DFT results

## the reaction CH3* + O* → CH2* + OH* on Rh(100)
rev-vdW-DF2 results
remark: not checked against measurements
energy change of the surface reaction, each species adsorbed on its own: -0.25 eV

## cubic ordered In0.25Al0.75P (P-43m), point defect Ga(In), ordered compound, μ_i set to the pure elements
HSE06 results
remark: not checked against measurements
defect formation energy at mid-gap: -0.42 eV
stable charge state q at midgap E_F: 0.00 e
defect formation energy of the 0 charge state for E_F at the valence band edge: -0.42 eV